According to MACE-MPA-0 (machine-learned potential), Pd2Cu3In3 in P-62m (remark: doubtful: it relaxed to a cell whose proportions differ from the given one's by over 8%) has a lowest Γ-point phonon frequency excluding acoustic modes (imaginary reported as negative) of 49.19 1/cm.